Calculated properties

Crystal & Space group & System & Functional & Remark & Result & lab value \\
\hline
trigonal In$_{3}$Al$_{3}$P$_{4}$As$_{2}$ & P3m1, #156 & - & r2SCAN meta-GGA & - & calculated widest gap near the Fermi level 1.416 eV; calculated gap between filled and empty levels 1.416 eV & - \\
NaLaTiO4 & P4/nmm & (100) surface, 7.5 Å film & AM05 & doubtful: it includes the strain energy of another functional's geometry & surface energy 0.87 J/m² & - \\
trigonal KLiRhF$_{6}$ & P312, #149 & neutral F self-interstitial, 27-atom cell & TASK & - & net spin moment of the cell 4 μB; largest spin moment on one atom 0.950 μB & - \\
orthorhombic Sr$_{2}$MgAg$_{3}$Bi$_{4}$ & C222, #21 & Hf-on-Sr substitution, 1 in 6 & HSE06 hybrid DFT & - & density of states within about 0.4 eV of the Fermi level 0.158 states/eV per atom & - \\
MgIn$_{2}$As$_{2}$ & - & (10$\bar{1}$0) thin film, about 10 Å thick (on the ordered crystal's own axes), with Al for the outermost In & GGA-PBEsol & - & mean distance to the nearest neighbour 2.590 Å; height between the outermost atoms 9.595 Å; distance from a replaced site to the nearest atom of the rest of the film 2.429 Å & - \\
Heusler TiCo$_{2}$Al & Fm$\bar{3}$m, #225 & (110)-oriented surface, 4.1 Å film & PBEsol+SOC & - & density of states within about 0.2 eV of the Fermi level 0.708 states/eV per atom; largest spin moment on one atom 0.000 μB & - \\
Ca5Ga2N4 & Cmce & - & r2SCAN meta-GGA & - & lattice constant a 4.837 Å; lattice constant b 11.11 Å; lattice constant c 14.26 Å; density 3.432 g/cm³; mean distance to the nearest neighbour 2.171 Å; shortest distance between two atoms 1.963 Å & Ca5Ga2N4 (phase not stated): density 3.42 g/cm³ (orthorhombic, X-ray density) \\
orthorhombic Ti$_{4}$Mo$_{5}$ & Fmmm, #69 & - & DFT-LDA & - & density of states within about 0.4 eV of the Fermi level 1.218 states/eV per atom & - \\
TaNbVW & - & (110) thin film, about 11 Å thick & GGA-PBEsol & - & work function 4.76 eV & - \\
Zr2Co3Si4 & Cmce & (110) surface, 4.8 Å film & GGA-PBEsol & - & work function 4.51 eV & - \\
rhombohedral VMo$_{6}$ & R$\bar{3}$m, #166 & (0001)-oriented surface, 18.8 Å film & DFT-LDA & - & density of states within about 0.2 eV of the Fermi level 0.636 states/eV per atom & - \\
Pt5Se9Te & P1 & - & DFT-LDA & - & density of states within about 0.4 eV of the Fermi level 0.305 states/eV per atom & - \\